At the RPBE level, N diffusion along the coincidence interface of Ru(0001) with N-terminated TiN(111) (matched at 16:13 surface cells, rotated by 13.9°, TiN strained by 0.3% and 0.3%) (remark: the same calculation in r2SCAN missed its lab check; an idealized interface; some host atoms leave their sites in the lowest form) shows an energy of the interstitial N above the most stable state of N there of 0.00 eV.
At the RPBE level, N diffusion along the coincidence interface of Ru(0001) with N-terminated WC-type TaN(0001) (matched at 16:13 surface cells, rotated by 13.9°, TaN strained by 2.2% and 2.2%) (remark: the same calculation in r2SCAN missed its lab check; an idealized interface; some host atoms leave their sites in the lowest form) shows an energy of the interstitial N above the most stable state of N there of 0.37 eV.
According to RPBE, nitrogen diffusion along the (11-21)[1-100] symmetric tilt grain boundary in hexagonal close-packed titanium (remark: the same calculation in r2SCAN missed its lab check) has an energy of the interstitial N above the most stable state of N there of 0.00 eV.